A neutral vacancy on the scandium sublattice (V(Sc)) (next to 1 Cu, 4 Ir, 3 Mg and 6 Sc) in MgSc4Ir2Cu (R-3m) (32-atom supercell, referenced to the pure elements) was studied in MACE-MPA-0 (machine-learned potential), where its formation enthalpy equals 0.93 eV.
Within DFT (r2SCAN), a neutral Cs vacancy (next to 7 Au) in Cs4Au3Ag (Pmm2) (32-atom cell, from the pure elements) is found to have a formation enthalpy of 1.66 eV.